{"compound": "amorphous InGaZnO₄", "system": "In atom (bonded to 5 O; to 6 O without the defect; 2.47 Å from the defect) at an O vacancy (charge 0; the missing O was bonded to 3 In and 1 Zn; nearest metals Zn at 1.6 Å, In at 1.6 Å, In at 2.3 Å, In at 2.5 Å and Ga at 3.6 Å)", "method": "r2SCAN", "remark": "such values missed their lab check, which had only other elements; a learned potential made the glass", "quadrupole coupling C_Q of ¹¹⁵In [MHz]": -180, "field-gradient asymmetry η": 0.25}
{"compound": "H-passivated Si(111) with a single H on every outermost Si atom", "system": "reaction Si-H* + ZrCl4 → Si-ZrCl3* + HCl (ligand exchange on a hydrogen-ended surface), 1.15 nm² cell", "method": "transition-state theory on HSE06-D3(BJ)//r2SCAN+rVV10 with a ωB97M-V cluster correction", "remark": "not checked against measurements", "log10 of the rate of crossing the barrier in s⁻¹ (from the gas at 1 Torr, per free site, 100 °C)": -20.5, "log10 of the rate of crossing the barrier in s⁻¹ (from the gas at 1 Torr, per free site, 200 °C)": -15.8, "log10 of the rate of crossing the barrier in s⁻¹ (from the gas at 1 Torr, per free site, 300 °C)": -12.8, "log10 of the rate of crossing the barrier in s⁻¹ (from the gas at 1 Torr, per free site, 400 °C)": -10.6, "log10 of the rate constant of crossing the barrier in s⁻¹ (from the adsorbed state, 100 °C)": -15.8, "log10 of the rate constant of crossing the barrier in s⁻¹ (from the adsorbed state, 200 °C)": -9.8}
{"compound": "BuNH2 adsorbed on amorphous SiO2 with 4.1 F per nm²", "system": "coverage 0.69 per nm², intact", "method": "r2SCAN+rVV10", "remark": "not checked against measurements; distant slab atoms move, so it may depend on the cell's size; one small patch, and a learned potential made the glass; the surface is metastable, as it has a lower form", "adsorption energy (negative if bound) [eV]": -0.97}
{"compound": "reaction Mo(C2H5)Cp2Cl* → Mo(C2H4)Cp2Cl* + H* on Mo(110)", "method": "r2SCAN+rVV10//rev-vdW-DF2", "remark": "the same calculation in rev-vdW-DF2 missed its lab check; the barrier may be far too high, as the path may not begin at the reactant's lowest pose; only an estimate, as no saddle converged", "activation barrier from the adsorbed reactant [eV]": 0.48}
{"compound": "amorphous HfO2 with 6.7 OH per nm²", "system": "reaction [C5H7O2]* + Ru(tmm)(CO)3 → [C5H7O2]Ru(tmm)(CO)2* + CO (Ru(tmm)(CO)3 = tricarbonyl(trimethylenemethane)ruthenium) at a full inhibitor layer of acetylacetone (enol) (bound by Hacac + OH* → C5H7O2* + H2O; 3.3 per nm²), less one molecule per cell,, 1.19 nm² cell", "method": "ωB97M-V//r2SCAN+rVV10", "remark": "not checked against measurements; one patch of a glass that a learned potential made", "reaction energy (from the separated reactants to the adsorbed products) [eV]": 0.63, "reaction energy (from the separated reactants to the separated products) [eV]": 0.78}
{"compound": "surface reaction CH₃N(CH₂)CH₃(ads) + O(ads) → CH₃N(CH)CH₃(ads) + OH(ads) on Ru(0001)", "method": "r2SCAN+rVV10//rev-vdW-DF2", "remark": "the same calculation in rev-vdW-DF2 missed its lab check", "activation barrier from the separately adsorbed reactants [eV]": 1.57}
{"compound": "the gas-phase dissociative ionization e⁻ + MgCl → Mg + Cl⁺ + 2 e⁻", "method": "ωB97M-V//ωB97X-D3(BJ)", "remark": "not checked against measurements", "thermochemical threshold energy at 0 K [eV]": 16.05}
{"compound": "gas-phase ion-pair formation e⁻ + Al(EtCp) → Al⁺ + EtCp⁻ + e⁻", "method": "CCSD(T)//ωB97X-D3(BJ)", "remark": "not checked against measurements", "thermochemical threshold energy at 0 K [eV]": 8.19}
{"compound": "amorphous Y2O3 on amorphous SiO2", "system": "O atom (bonded to 3 Y at 2.15 to 2.18 Å; 5.2 Å into the amorphous Y2O3 from the interface) in a stack", "method": "HSE06", "remark": "one small model of the interface", "intrinsic-atomic-orbital (IAO) charge of O (ground state) [e]": -0.79}
{"compound": "Σ51 (117)[1-10] symmetric tilt grain boundary in fcc Rh", "method": "LAK + Landauer transport", "remark": "the same calculation in r2SCAN missed its lab check", "specific resistance [fΩ m²]": 0.391, "mean electron reflection probability [%]": 48.4, "Landauer conductance per area [×10¹⁵ S/m²]": 1.238}
{"compound": "F-terminated amorphous Al₂O₃ (7.2 F nm⁻²)", "system": "surface Al atom (bonded to 3 O and F, and to Cl of the adsorbate; 3.0 Å below the adsorbate-free surface's top heavy atom) beside reacted HfCl4 (split into Cl3Hf (on F and O) and Cl (on Al)), coverage 0.90 per nm²", "method": "HSE06 ΔSCF on r2SCAN+rVV10 geometries", "remark": "its lab check passed, but had no case like this; one small patch, and a learned potential made the glass; the surface is metastable, as it has a lower form; its calibration, in a metal, may not carry over; other products may be lower", "core-level Al 2p3/2 binding energy (from the vacuum level of the adsorbate-free surface, calibrated to one measured line) [eV]": 81.04}